CoCp2 adsorbed on amorphous HfO2 with 6.7 F per nm², not dissociated, surface concentration 0.84E14 cm-2 / ωB97M-V//r2SCAN+rVV10 (remark: not checked against measurements; one small patch, and a learned potential made the glass; the surface is metastable, as it has a lower form) / adsorption energy (negative if bound): -1.20 eV
amorphous indium zinc oxide with an atomic In:Zn ratio of 1:3, H atom (of a hydroxyl; nearest O at 1.001 and 1.65 Å; its O has Zn at 1.94 Å (which has 4 O), In at 2.07 Å (6 O)) at interstitial H (charge +1; as a hydroxyl; nearest metals Zn at 2.4 Å, Zn at 2.5 Å, In at 2.6 Å, In at 2.9 Å and Zn at 2.9 Å) / r2SCAN meta-GGA (remark: such values missed their lab check, which had only other elements; a learned potential made the glass; includes a lasting rearrangement of the glass) / ²H quadrupolar coupling constant (C_Q): 0.189 MHz / electric-field-gradient (EFG) asymmetry η: 0.08
amorphous In-Ga oxide (In:Ga = 2:1), O atom (bonded to 1 In and 2 Ga at 1.87 to 2.16 Å), defect-free, quenched sample 6 / HSE06 on r2SCAN geometries (remark: such values missed their lab check; a learned potential made the glass) / ¹⁷O quadrupole coupling constant (C_Q): 4.54 MHz
polar orthorhombic ZrO<sub>2</sub> (space group 29) with a cation-site Ce fraction of 12.5%, in-plane cell vectors of the polar phase's (111) plane scaled by 0% biaxial strain, own orientation of lowest energy, one special quasi-random Zr<sub>28</sub>Ce<sub>4</sub>O<sub>64</sub> cell / r2SCAN meta-GGA (remark: not checked against measurements) / min(a<sub>pc</sub>, b<sub>pc</sub>, c<sub>pc</sub>): 5.127 angstrom / intermediate pseudo-cubic cell parameter: 5.160 angstrom / longest edge of the pseudocubic cell: 5.320 angstrom
argutite (germanium dioxide), Ga<sub>Ge</sub>, charge 0, spin 1/2, about Cs symmetry, nucleus: O with 2 Ge at 1.84 to 1.86 Å and 1 Ga at 1.95 Å, 2.75 Å from the atom with the most spin, mean of 2 alike / HSE06 hybrid DFT / p-projected spin magnetization within the atom's PAW sphere: 0.019 electrons
5-atom zinc nucleus on the clean ZrN(100) surface, most stable cluster geometry obtained, surface reaction not included / RPBE (remark: the same calculation in r2SCAN+rVV10 missed its lab check; a larger cell may hold a lower, longer shape) / E<sub>b</sub> = [n E<sub>adatom</sub>/slab − E<sub>cluster</sub>/slab − (n − 1) E<sub>slab</sub>]/n: 0.25 eV / E/atom above the bulk metal: 0.36 eV / binding energy per atom relative to free atoms (positive = bound): 0.38 eV / fragmentation energy into adsorbed clusters of 3 and 2 atoms: 0.54 eV
reaction TaCp(NH)* → TaCpN* + H* on N-terminated ε-TaN(10-11) / harmonic transition-state theory on RPBE//rev-vdW-DF2 (remark: the barrier may be too low, as DFT didn't follow the whole path) / log10 of the forward rate constant in s⁻¹ at 200 °C: 6.8 / log10 of the forward rate constant in s⁻¹ at 300 °C: 7.9 / log10 of the forward rate constant in s⁻¹ at 400 °C: 8.7 / log10 of the reverse rate constant in s⁻¹ at 300 °C, per site at unit coverages: 1.5
InGaZnO<sub>4</sub> (amorphous, surface OH: 6.9 nm⁻²), band of the C-C stretch of CH3 bonded to C (mixed with the rock of CH3 bonded to C; antisymmetric N-C stretch of CH2 bonded to C and N; the higher in wavenumber of 2 such; one mode per cell) at the reacting site before the step O-SiH2(NEt2)* + H2O → O-SiH2(OH)* + HNEt2 (earlier: SiH2(NEt2)2 binds at O-H and loses NEt2 as HNEt2), A<sub>cell</sub> = 1.2 nm² / GGA-PBEsol (remark: not checked against measurements; one small patch, and a learned potential made the glass) / IR intensity per cell with the field normal to the surface: 0.1 km/mol
H-capped (001) face of silicon with 2×1 periodicity, band of the rock of SiH2 bonded to two Si (one mode per cell) at the reacting site before the step H* + H* → H2(g) (with one atom from each of two neighbouring top atoms that aren't dimerised (SiH-H and SiH-H); each site atom also has an outer H), A<sub>cell</sub> = 2.4 nm² / rev-vdW-DF2 (remark: less sure, as it couples to atoms that were held) / harmonic frequency: 368 cm-1
HfZrO<sub>4</sub> (HZO) (Pc), (Al<sub>Hf</sub>–F<sub>O</sub>) defect complex, polar orthorhombic phase, Hf and Zr in alternate (001) planes, charge +1, spin 1/2, on the O site with 2 Hf and 1 Zr at a mean 2.11 Å, about C1 symmetry, nucleus: Al with 5 O at 1.84 to 1.96 Å, part of the defect, 1.96 Å from the atom with the most spin / DD-PBE0 on HSE06 geometries (remark: a lower, rearranged state exists; the isotropic part lacks core polarization) / isotropic ²⁷Al HFCC: -24.0 MHz / ²⁷Al anisotropic hyperfine constant b (A∥ = a + 2b): 0.93 MHz
m-zirconia, (Nb<sub>Zr</sub>–Y<sub>Zr</sub>) defect complex, charge -1, spin 1/2, about C1 symmetry, nucleus: O with 1 Nb at 2.02 Å and 2 Zr at 2.09 to 2.14 Å, 2.02 Å from the atom with the most spin / PBEsol on HSE06 geometries / isotropic hyperfine parameter a for ¹⁷O: 3.88 MHz / ¹⁷O anisotropic hfi parameter (A∥ − a)/2: -3.06 MHz / ¹⁷O quadrupole coupling constant: -1.38 MHz / net unpaired spin inside the atomic Voronoi polyhedron: 0.030 electrons
monoclinic P21/c phase of HfO<sub>2</sub> with 6.25% of its cations replaced by Y, one adjacent cation plane after another along the c axis of the polar phase, and 1.56% of its O atoms removed for charge neutrality, supercell of Hf<sub>30</sub>Y<sub>2</sub>O<sub>63</sub>, σ<sub>ij</sub> = 0 for all components / r2SCAN+rVV10 (remark: not checked against measurements) / ΔE relative to the polar Pca2_1 phase: -35.0 meV per formula unit
Mo (Im-3m), cleavage through a sheet of Sc on Mo sites in the (100) plane, 2.52 Sc per nm² or 1 per 4 primitive cells of the plane, neutral cell, cut between atomic planes 1.58 Å apart / r2SCAN meta-GGA (remark: r2SCAN probably overstates the clean faces' magnetism) / tensile stress across the cleavage plane when rigidly opened by 0.25 Å: 28.8 GPa / tensile stress across the cleavage plane when rigidly opened by 0.45 Å: 37.7 GPa / tensile stress across the cleavage plane when rigidly opened by 0.65 Å: 39.5 GPa / tensile stress across the cleavage plane when rigidly opened by 0.9 Å: 36.0 GPa / tensile stress across the cleavage plane when rigidly opened by 1.4 Å: 25.0 GPa / tensile stress across the cleavage plane when rigidly opened by 2.2 Å: 11.7 GPa
TiSi (titanium monosilicide) (Pnma), K dissolved, rich limits from the elemental reference phases or the onset of spontaneous vacancy formation, neglecting secondary compound phases / optB86b-vdW on r2SCAN geometries (remark: the same calculation in r2SCAN missed its lab check; this route is in doubt) / activation energy for Si-vacancy-mediated diffusion at equilibrium under Ti-rich conditions, referenced to the most stable site: 1.97 eV / Si-rich equilibrium activation enthalpy of diffusion via V_Si, with its most stable site as the zero of energy: 5.87 eV
WN (tungsten mononitride) (Pm-3m), Pt<sub>N</sub> / r2SCAN meta-GGA / q<sub>Bader</sub>(Pt): -0.64 e / atomic magnetic moment of platinum: 0 μB / defect relaxation volume: 11.0 Å³ / d<sub>min</sub>(Pt-N): 2.37 angstrom / d<sub>min</sub>(Pt-W): 2.52 angstrom
GaN (gallium nitride), (Mn<sub>Ga</sub>–Va<sub>Ga</sub>) defect complex, charge -3, spin 2, about Cs symmetry, nucleus: Ga with 4 N at 1.92 to 1.96 Å, 3.24 Å from the atom with the most spin, mean of 2 alike / HSE06 hybrid DFT (remark: may be spin-contaminated; the isotropic part lacks core polarization) / smallest-magnitude principal value of the ⁶⁹Ga hyperfine tensor: 9.67 MHz / ⁶⁹Ga principal hyperfine coupling constant (second largest in magnitude): 10.4 MHz / gallium-69 hyperfine parameter along the principal axis of strongest coupling: 11.9 MHz
zinc-blende GeSi (F-43m), (Sb<sub>Si</sub>–Va<sub>Si</sub>) defect complex, chemically ordered alloy, total spin moment of 1 μ_B in the 0 charge state and 2 μ_B in the -1 charge state / DD-r2SCAN (remark: the same atoms are lower as another defect; the spin is unsure; such values missed their lab check) / PL FWHM (0 K, electron capture, initial charge 0): 0.08 eV / emission linewidth at 0 K for hole capture by the -1 charge state: 0.07 eV
Sr and Sn co-doped wurtzite GaN (8.33% and 8.33% of cation sites, respectively), no applied stress, one SQS realization with cell contents Ga<sub>40</sub>Sr<sub>4</sub>Sn<sub>4</sub>N<sub>48</sub> / r2SCAN+rVV10 / density: 6.062 g/cm3 / effective polar phonon frequency perpendicular to the c axis: 508 cm-1 / effective polar phonon frequency parallel to c: 480 cm-1
α-cristobalite SiO<sub>2</sub>(101) slab bearing 4.9 single silanols (≡Si-OH) per square nanometer of surface, band of the rock of CH3 bonded to C (mixed with the C-C stretch of CH3 bonded to C; the 2nd highest in wavenumber of 3 such; one mode per cell) at the reacting site after the step O-H* + SiMe3(OEt) → O-SiMe2(OEt)* + CH4, A<sub>cell</sub> = 1.6 nm² / r2SCAN+rVV10 (remark: such values missed their lab check in r2SCAN+rVV10; the product may have lower forms) / harmonic frequency: 1123 cm-1 / harmonic wavenumber after deuteration (H → D): 939 cm-1
ZrCl<sub>4</sub> adsorbed on Co(0001) precovered with 1 ML H in fcc hollows, not dissociated, surface concentration 1.19E14 cm-2 / r2SCAN+rVV10 / Bader net charge on the adsorbed molecule or its fragments: -0.02 e / adsorption-induced work function change: 0.04 eV / magnitude of the net Hirshfeld spin moment on the adsorbate: 0.00 μB
oxygen vacancy in amorphous mixed In–W oxide, metal ratio In:W = 5:1, site mean / HSE06 hybrid DFT (remark: a learned potential made the glass; not checked against measurements) / lowest single-hop vacancy migration barrier, charge +2: 0.64 eV
As dangling bond backed by one each of As, Ga and In, with an S atom added, near the interface of Al<sub>2</sub>O<sub>3</sub> on As-terminated In<sub>0.5</sub>Ga<sub>0.5</sub>As(001), 0.9 Å inside the In<sub>0.5</sub>Ga<sub>0.5</sub>As from interface 1, where its top As-terminated (001) surface meets Al<sub>2</sub>O<sub>3</sub> / HSE06 hybrid DFT (remark: one site in one model; the site was built around H, so may be tight; a lower structure may be missing; the passivant also bonds to other atoms; not checked against measurements) / passivation reaction energy (negative if exothermic) exchanging atoms with orthorhombic S8 (Fermi level at mid-gap of In0.5Ga0.5As): -0.96 eV / passivation reaction energy (negative if exothermic) from H2S, releasing H2 (Fermi level at mid-gap of In0.5Ga0.5As): -0.54 eV
reaction [Fe(H<sub>2</sub>O)<sub>6</sub>]³⁺ + C<sub>6</sub>H<sub>12</sub>NO<sub>4</sub>⁻ ⇌ [Fe(C<sub>6</sub>H<sub>12</sub>NO<sub>4</sub>)(H<sub>2</sub>O)<sub>2</sub>]²⁺ + 4 H<sub>2</sub>O in aqueous solution, ligand, in any protonation state: bicinate / r2SCAN-D4/SMD//B3LYP-D4 with 12 explicit outer waters (remark: the same calculation in ωB97M-V/SMD missed its lab check; the method's mean absolute error on like measurements is 2.9 log units) / decadic logarithm of the complexation constant at 25 °C: 13.5
second TS in the Si-Ge bond-breaking reaction of the SiGe model cluster Si(OH)<sub>3</sub>-Ge(GeH<sub>3</sub>)<sub>3</sub> with OH⁻(aq), 3 further explicit waters, etchant at 1 mol/L, associative path; at this point: Si-Ge breaks / ωB97M-V/SMD//B3LYP-D4 / Wiberg index of the scissile Si–Ge bond to the leaving group: 0.39 / IAO net charge q(Si) of the central atom: 1.79 e / IAO charge on the leaving Ge: -0.34 e
Ge (germanium), (S<sub>Ge</sub>–F<sub>i</sub>) defect complex, N↑ − N↓ equivalent to 1 μB at q = 0 and 0 μB at q = -1 / HISS (remark: one charge is never the lowest (negative U); it has rearranged away from the named sites; such values missed their lab check) / relaxation energy in charge state 0, from the equilibrium geometry of charge state -1: 0.51 eV
Cl loss from cyclo[CH(SiCl)CHCHCHCH]* to the surface, giving cyclo[CH(Si)CHCHCHCH]* + Cl*, on Si/Ti-terminated Ti<sub>5</sub>Si<sub>3</sub>(0001) / optB88-vdW//rev-vdW-DF2 (remark: the same calculation in rev-vdW-DF2 missed its lab check; the program warned about an electronic state) / E<sub>a</sub> from the adsorbed reactant: 0.01 eV
short-circuited TiN(111)/wz-AlN(0001)/TiN(111) heterostructure with each electrode terminated by its Ti plane, 8 cation planes thick, rock-salt TiN strained to fit the film, abrupt single-domain model, with 2/3 N added for each outermost cation at its top interface, polarized toward the top interface / spin-polarized r2SCAN+rVV10 on geometries relaxed without spin (remark: not checked against measurements; includes any change in the interface's reconstruction) / uncorrected N incorporation energy at the stoichiometric interface, referenced to N<sub>2</sub> at 0 K: -2.84 eV per N added
reaction Rh(Me-amd)(CO)2* → Rh(Me-amd)(CO)* + CO* on Rh(111) precovered with 11.4 Al per nm², 1.57 nm² cell, Me-amd: N,N'-dimethylacetamidinate / harmonic transition-state theory on rev-vdW-DF2 (remark: this method missed its lab check on clean surfaces' barriers; the layer has a lower arrangement that the search missed; the barrier may be far too high, as the path may not begin at the reactant's lowest pose; the surface itself rearranges; the search may have missed a lower arrangement of the layer; only an estimate, as no saddle converged; may be too fast, as any rise to the separated fragments isn't counted) / log10 of the probability of reaction per surface impingement from the gas at 300 °C: 0.0
gaseous VH, name: vanadium monohydride / binary-encounter-Bethe (BEB) theory on G0W0 levels//ωB97X-D3(BJ) (remark: not checked against measurements) / total electron-impact ionization cross section at 8 eV: 0.154 Å² / total electron-impact ionization cross section at 10 eV: 0.709 Å² / total electron-impact ionization cross section at 12 eV: 1.54 Å² / total electron-impact ionization cross section at 15 eV: 2.59 Å² / total electron-impact ionization cross section at 20 eV: 3.81 Å² / total electron-impact ionization cross section at 30 eV: 5.04 Å²
amorphous In-Zn oxide (In:Zn = 1:1), O atom (neighbours Zn at 1.95 Å (which has 4 O), In at 2.10 Å (6 O), In at 2.12 Å (6 O), Zn at 2.34 Å (5 O)), defect-free, quenched sample 5 / HSE06 ΔSCF on r2SCAN geometries (remark: not checked against measurements; a learned potential made the glass) / O 1s binding energy relative to the average for oxygen in the defect-free film: -0.08 eV
a shorted capacitor of wurtzite AlN (0001) between Ru(0001) electrodes, 8 cation planes thick, hcp Ru strained to fit the film, abrupt single-domain model, with 1/3 N added for each outermost cation at its top interface, polarized toward the top interface / RPBE on r2SCAN+rVV10 geometries (remark: not checked against measurements; sensitive to the k-mesh in the reference capacitor) / n-type Schottky barrier shift at the top interface with respect to the stoichiometric case: -0.20 eV
RuAl (ruthenium aluminide) (Pm-3m), interstitial N-N pair, CsCl structure type, 108-site supercell model, r = 3.02 Å, 2 common host neighbors, both N atoms next to 2 Al and 4 Ru / PBEsol on rescaled r2SCAN geometries (remark: not checked against measurements) / E<sub>bind</sub> (> 0 attractive, < 0 repulsive): -0.207 eV